formula, functional, remark, "adatom adsorption energy, E_ads = E(slab+atom) − E(slab) − E(atom) [eV]"
single Pd adatom on 1 ML pseudomorphic Pd/Cu(100), GGA-PBEsol, "the same calculation in r2SCAN+rVV10 missed its lab check on metal adatoms; the adatom is partly embedded, or the surface buckles under it; the added element's arrangement is assumed", -3.612